Computed values

| Formula | Symmetry | Theory | Optical constant k of the film at 532 nm | n (film, λ = 532 nm) |
|---|---|---|---|---|
| MgAl2O4 spinel | Fd-3m | r2SCAN with the gap of HSE06, with independent particles | 0.00 | 1.68 |
| gamma-Ge3N4 | - | r2SCAN with the gap of HSE06, with independent particles | 0.00 | 2.48 |
| ordered Sr0.5Ca0.5TiO3 | Pmc21 | r2SCAN with the gap of HSE06, with independent particles | 0.00 | 2.29 |
| monoclinic double perovskite Sr2CaMoO6 | - | r2SCAN with the gap of HSE06, with independent particles | 0.00 | 2.21 |
| Rb2Zn3S4 | Ibam | r2SCAN with the gap of HSE06, with independent particles | 0.00 | 2.18 |
| BaBi2O4 | C2/m | r2SCAN with the gap of HSE06, with independent particles | 0.00 | 2.04 |
| Ca3TeO6 | P21/c | r2SCAN with the gap of HSE06, with independent particles | 0.00 | 1.85 |
| Mg2Ga2Se2S3 | P-3m1 | r2SCAN with the gap of HSE06, with independent particles | 0.00 | 2.52 |